First-principles data

When the gas-phase dissociative ionization e⁻ + NbMe5 → NbMe4⁺ + CH3 + 2 e⁻ is calculated with CCSD(T)//ωB97X-D3(BJ) (remark: not checked against measurements), the thermochemical threshold energy at 0 K is 8.20 eV.
We ran B2GP-PLYP-D3(BJ)//ωB97X-D3(BJ) on the gas-phase ion-pair formation e⁻ + PdF(acac) → Pd(acac)⁺ + F⁻ + e⁻ (acac: acetylacetonato) (remark: not checked against measurements) and found that its thermochemical threshold energy at 0 K is 7.60 eV.
When the gas-phase ion-pair formation e⁻ + Se(NMe2)2 → Se(NMe2)⁻ + NMe2⁺ (rearranged) + e⁻ is calculated with ωB97M-V//ωB97X-D3(BJ) (remark: not checked against measurements), the thermochemical threshold energy at 0 K is 6.13 eV.
When the gas-phase ion-pair formation e⁻ + Y(NMe2)2(OH) → Y(NMe2)(OH)⁺ + NMe2⁻ + e⁻ is calculated with ωB97M-V//ωB97X-D3(BJ) (remark: not checked against measurements), the thermochemical threshold energy at 0 K is 8.35 eV.
We ran B2GP-PLYP-D3(BJ)//ωB97X-D3(BJ) on Fe(CO)4⁻ formation from gaseous Fe(CO)4(N2) by electron-induced dipolar dissociation with loss of N2⁺ (remark: not checked against measurements; the double hybrid and the other functionals disagree; spin-contaminated) and found that its thermochemical threshold energy at 0 K is 15.43 eV.
We ran ωB97M-V//ωB97X-D3(BJ) on the gas-phase dissociative electron attachment e⁻ + Cu(thd)2 → Cu(thd) + thd⁻ (thd: 2,2,6,6-tetramethyl-3,5-heptanedionato) (remark: not checked against measurements) and found that its thermochemical threshold energy at 0 K is 0.43 eV.
When the gas-phase dissociative ionization e⁻ + As(OH)(OiPr)2 → As(OH)(OiPr)⁺ + OiPr + 2 e⁻ is calculated with ωB97M-V//ωB97X-D3(BJ) (remark: not checked against measurements), the thermochemical threshold energy at 0 K is 10.39 eV.
When the gas-phase dissociative electron attachment e⁻ + ZnH(NHtBu) → Zn(NHtBu)⁻ + H is calculated with CCSD(T)//ωB97X-D3(BJ) (remark: not checked against measurements), the thermochemical threshold energy at 0 K is 2.19 eV.
We ran CCSD(T)//ωB97X-D3(BJ) on the capture of a free electron by vapor-phase SnF4(OH2) with dissociation to SnF4⁻ + H2O (remark: not checked against measurements) and found that its thermochemical threshold energy at 0 K is -1.64 eV.
When the gas-phase ion-pair formation e⁻ + VH(NHMe)3 → V(NHMe)3⁺ + H⁻ + e⁻ is calculated with B2GP-PLYP-D3(BJ)//ωB97X-D3(BJ) (remark: not checked against measurements), the thermochemical threshold energy at 0 K is 7.93 eV.
When the gas-phase ion-pair formation e⁻ + YPhCl2 → YPhCl⁺ + Cl⁻ + e⁻ is calculated with B2GP-PLYP-D3(BJ)//ωB97X-D3(BJ) (remark: not checked against measurements), the thermochemical threshold energy at 0 K is 7.66 eV.
We ran B2GP-PLYP-D3(BJ)//ωB97X-D3(BJ) on the gas-phase dissociative electron attachment e⁻ + TiH(vinyl)3 → Ti(vinyl)3 + H⁻ (remark: not checked against measurements) and found that its thermochemical threshold energy at 0 K is 2.09 eV.
We ran r²SCAN-D4//ωB97X-D3(BJ) on the gas-phase ion-pair formation e⁻ + InH(NMe2)2 → InH(NMe2)⁻ + NMe2⁺ (rearranged) + e⁻ (remark: not checked against measurements) and found that its thermochemical threshold energy at 0 K is 6.58 eV.
We ran PBE0-D3(BJ)//ωB97X-D3(BJ) on the gas-phase dissociative ionization e⁻ + NbF5(NHMe2) → NbF4(NHMe2) + F⁺ + 2 e⁻ (remark: not checked against measurements) and found that its thermochemical threshold energy at 0 K is 22.73 eV.
We ran CCSD(T)//ωB97X-D3(BJ) on the gas-phase dissociative ionization e⁻ + InCpMe2 → InMe2⁺ + Cp + 2 e⁻ (remark: not checked against measurements) and found that its thermochemical threshold energy at 0 K is 8.51 eV.
When the gas-phase dissociative ionization e⁻ + AlMe3(thf) → AlMe2(thf)⁺ + CH3 + 2 e⁻ (thf: tetrahydrofuran) is calculated with CCSD(T)//ωB97X-D3(BJ) (remark: not checked against measurements), the thermochemical threshold energy at 0 K is 8.17 eV.
When the gas-phase dissociative electron attachment e⁻ + Cr(CO)5(NCMe) → Cr(CO)4(NCMe)⁻ (rearranged) + CO (NCMe: acetonitrile) is calculated with ωB97M-V//ωB97X-D3(BJ) (remark: not checked against measurements; the double hybrid and the other functionals disagree), the thermochemical threshold energy at 0 K is 0.34 eV.
We ran PBE0-D3(BJ)//ωB97X-D3(BJ) on the gas-phase dissociative ionization e⁻ + Se(NEt2)(OH) → Se(NEt2) + OH⁺ + 2 e⁻ (remark: not checked against measurements) and found that its thermochemical threshold energy at 0 K is 15.43 eV.
We ran PBE0-D3(BJ)//ωB97X-D3(BJ) on the gas-phase dissociative ionization e⁻ + VH(NHMe)3 → V(NHMe)3 + H⁺ + 2 e⁻ (remark: not checked against measurements) and found that its thermochemical threshold energy at 0 K is 15.96 eV.
When the gas-phase dissociative ionization e⁻ + GeMe3(OSiH3) → GeMe2(OSiH3) + CH3⁺ + 2 e⁻ is calculated with CCSD(T)//ωB97X-D3(BJ) (remark: not checked against measurements), the thermochemical threshold energy at 0 K is 13.30 eV.
When the gas-phase dissociative ionization e⁻ + SnMe(NMe2)3 → SnMe(NMe2)2 + NMe2⁺ (rearranged) + 2 e⁻ is calculated with PBE0-D3(BJ)//ωB97X-D3(BJ) (remark: not checked against measurements), the thermochemical threshold energy at 0 K is 8.23 eV.
When the gas-phase dissociative ionization e⁻ + MoCl3(NMe2) → MoCl3 + NMe2⁺ (rearranged) + 2 e⁻ is calculated with PBE0-D3(BJ)//ωB97X-D3(BJ) (remark: not checked against measurements), the thermochemical threshold energy at 0 K is 8.69 eV.
When the gas-phase dissociative ionization e⁻ + RhH(chd) → Rh(chd) + H⁺ + 2 e⁻ (chd: 1,3-cyclohexadiene) is calculated with CCSD(T)//ωB97X-D3(BJ) (remark: not checked against measurements; some of this molecule's thresholds have a large triples correction), the thermochemical threshold energy at 0 K is 16.70 eV.
When the gas-phase dissociative ionization e⁻ + TiCl3(NMe2) → TiCl3⁺ + NMe2 + 2 e⁻ is calculated with CCSD(T)//ωB97X-D3(BJ) (remark: not checked against measurements; some of this molecule's thresholds have a large triples correction), the thermochemical threshold energy at 0 K is 12.28 eV.
When the gas-phase ion-pair formation e⁻ + V(NtBu)Cl3 → V(NtBu)Cl2⁺ + Cl⁻ + e⁻ is calculated with ωB97M-V//ωB97X-D3(BJ) (remark: not checked against measurements), the thermochemical threshold energy at 0 K is 8.39 eV.
We ran PBE0-D3(BJ)//ωB97X-D3(BJ) on the gas-phase dissociative ionization e⁻ + MgCp(OtBu) → MgCp + OtBu⁺ (rearranged) + 2 e⁻ (remark: not checked against measurements) and found that its thermochemical threshold energy at 0 K is 9.81 eV.
We ran CCSD(T)//ωB97X-D3(BJ) on the reaction WF2Cl4(g) + e⁻ → WFCl4⁺(g) + F⁻(g) + e⁻ (remark: not checked against measurements; some of this molecule's thresholds have a large triples correction) and found that its thermochemical threshold energy at 0 K is 9.21 eV.
We ran PBE0-D3(BJ)//ωB97X-D3(BJ) on the gas-phase dissociative ionization e⁻ + MgCpPh → MgPh + Cp⁺ + 2 e⁻ (remark: not checked against measurements) and found that its thermochemical threshold energy at 0 K is 11.71 eV.
We ran CCSD(T)//ωB97X-D3(BJ) on the reaction AlF3(py)(g) + e⁻ → AlF2(py)(g) + F⁻(g) (py: pyridine) (remark: not checked against measurements) and found that its thermochemical threshold energy at 0 K is 3.86 eV.
We ran ωB97M-V//ωB97X-D3(BJ) on the gas-phase dissociative ionization e⁻ + Ta(CH2SiMe3)Cl4 → Ta(CH2SiMe3)Cl3⁺ + Cl + 2 e⁻ (remark: not checked against measurements) and found that its thermochemical threshold energy at 0 K is 10.34 eV.
We ran r²SCAN-D4//ωB97X-D3(BJ) on the gas-phase dissociative electron attachment e⁻ + YH(NEtMe)2 → YH(NEtMe) + NEtMe⁻ (remark: not checked against measurements) and found that its thermochemical threshold energy at 0 K is 2.93 eV.
We ran r²SCAN-D4//ωB97X-D3(BJ) on the gas-phase dissociative ionization e⁻ + BMe2(dmp) → BMe2 + dmp⁺ (rearranged) + 2 e⁻ (dmp: 3-dimethylaminopropyl) (remark: not checked against measurements) and found that its thermochemical threshold energy at 0 K is 9.61 eV.